Computed values

Q: What does DFT-r2SCAN give for In2Al3As2Sb3 [R3m] (-1.5% biaxial strain in the (0001) plane)?
A: The calculated minimum direct band gap is 0.681 eV.

Task: estimate the DFT-r2SCAN result for NaBiTe2 [R3m].
Answer: frequency of the lowest Γ-point optical mode (negative values denote imaginary frequencies) 62.96 1/cm

Task: estimate the HISS result for Au2CrO2 [P-3m1] ((0001) in-plane biaxial strain of -1%).
Answer: electron spin polarization in an energy window around E_F 62.71 %, largest atomic spin magnetic moment 2.598 μB, energy difference ΔE with respect to the unstrained lattice 2.534 meV atom⁻¹ and average in-plane stress (σ_xx + σ_yy)/2 (tensile > 0) -3.171 GPa

Q: What does LDA (VWN) give for monoclinic LuOF?
A: The calculated minimum direct band gap is 4.537 eV.

Task: estimate the DFT-PBEsol result for B2AsP [Cm].
Answer: v_L (polycrystal) 9.089 km/s, isotropic aggregate V_S 5.862 km/s and Debye temperature (elastic) 824.4 K

Task: estimate the SevenNet-0 (machine-learned potential) result for CuZnAl4 [I4_1/amd] (remark: without LO-TO splitting).
Answer: highest Γ-point phonon frequency 302 1/cm

Q: What does PET-OMAD-S (machine-learned potential) give for Ag3Au2Zn [P4/mmm] (remark: without LO-TO splitting)?
A: The highest Γ-point phonon frequency is 167 1/cm.

Task: estimate the DFT-HSE06 result for YNiCuZn [R3m].
Answer: mean atomic volume 17.1 Å3/atom

Q: What does DFT (LDA) give for α-quartz GeO2 ((0001) in-plane biaxial strain of +1.5%)?
A: The frequency of the lowest Γ-point optical mode (negative values denote imaginary frequencies) is 115.1 1/cm.

Task: estimate the PET-OMat-S (machine-learned potential) result for Cu2CrScO4 [C2/m].
Answer: mean atomic volume 12.3 Å3/atom

Q: What does rev-vdW-DF2 give for GaSe [P6_3/mmc] (starting from the NiAs-type structure)?
A: The E_form is -0.38 eV/atom.
In experiments on GaSe (phase not stated), the formation enthalpy is -161.2 kJ/mol, or -0.8354 eV/atom.

Q: What does DFT-HSE06 give for Ra2SrHf2O7 [I4/mmm] (on the lattice of Ba2SrHf2O7)?
A: The calculated minimum direct band gap is 5.269 eV.

Task: estimate the DFT-r2SCAN result for Fr4K2I5Br [C2/m].
Answer: E_form -1.85 eV/atom

Q: What does DFT-HSE06 give for YZrZn2 [Fm-3m] (remark: without LO-TO splitting)?
A: The highest Γ-point phonon frequency is 189 1/cm.

Q: What does DFT-PBEsol give for Z-phase TaCrN [P4/nmm] ((100) in-plane biaxial strain of +1%)?
A: The density of electronic states g(E) within roughly 0.2 eV on either side of the Fermi level is 0.340 states/eV per atom, the energy difference ΔE with respect to the unstrained lattice is 3.799 meV atom⁻¹ and the average in-plane stress (σ_xx + σ_yy)/2 (tensile > 0) is 5.547 GPa.

Task: estimate the BEEF-vdW result for Y2GeS [I-42d].
Answer: mean atomic volume 32.1 Å3/atom

Task: estimate the DFT-r2SCAN result for Y6Ru4AgAu [I4/mmm].
Answer: density of electronic states g(E) within roughly 0.4 eV on either side of the Fermi level 0.482 states/eV per atom, ω_max(Γ) of the simulation cell 212.5 1/cm and mixing energy relative to Y3Ru2Au and Y3Ru2Ag in the P4/mmm structure -0.465 meV atom⁻¹

Q: What does OFR2 give for AuGeAs [R3m]?
A: The mean atomic volume is 23.9 Å3/atom.

Q: What does DFT-HSE06 give for Mn3Co4Ge2 [P-3m1] (remark: doubtful)?
A: The E_form is -0.23 eV/atom.

Task: estimate the SevenNet-0+D3(BJ) (machine-learned potential) result for SrCaCdAsP [Cmc2_1].
Answer: Debye temperature (elastic) 247.0 K

Task: estimate the HISS result for SrGa2Se2Te2 [Cccm].
Answer: mean atomic volume 30.4 Å3/atom

Q: What does SCAN+rVV10 give for LiCaZrAu [F-43m]?
A: The E_form is -0.31 eV/atom.

Q: What does DFT-PBEsol give for Ti2Rh4Ni2B [I4/mmm]?
A: The E_form is -0.65 eV/atom.

Task: estimate the HSE12s result for NaNiO2 [P2_1/c].
Answer: magnetic moment per atom 0.25 μB/atom